Calculated properties

the reaction SiH4* → SiH3* + H* on Mo(321) precovered with 6.3 I per nm², 1.11 nm² cell; harmonic transition-state theory on RPBE//rev-vdW-DF2; log10 of the reverse rate constant in s⁻¹ at 300 °C, per site at unit coverages: 5.4; log10 of the unblocked reaction probability per gas-surface encounter at 300 °C (no blocking by the layer): -1.2
the reaction Rh(CH2CHCHCH2)(Cp)* → Rh(Cp)* + CH2CHCHCH2* on Rh(211); harmonic transition-state theory on rev-vdW-DF2 (remark: this method missed its lab check on barriers; an adsorbate's ring lies on the surface, and has nearly left its metal; DFT didn't follow the whole path); log10 of the reverse rate constant in s⁻¹ at 300 °C, per site at unit coverages: 0.8
reaction Ir(CH2CHCHCH2)(Cp)* + O* → Ir(cyclo[CCHCHCHCH])(CH2CHCHCH2)* + OH* on Ir(111); harmonic transition-state theory on optB88-vdW//rev-vdW-DF2 (remark: the same calculation in rev-vdW-DF2 missed its lab check on barriers; an adsorbate's ring lies on the surface, and has nearly left its metal; a lower path, on which other bonds change too, may exist); log10 of the reverse rate constant in s⁻¹ at 300 °C, per site at unit coverages: -15.0
elementary step cyclo[C(CH2CH3)CH2CH2CH2CH2]* → cyclo[C(CH2CH3)CH2CH2CH2CH]* + H* on the Al/Ru-terminated RuAl(110) surface; harmonic transition-state theory on RPBE//rev-vdW-DF2; log10 of the reverse rate constant in s⁻¹ at 300 °C, per site at unit coverages: 7.8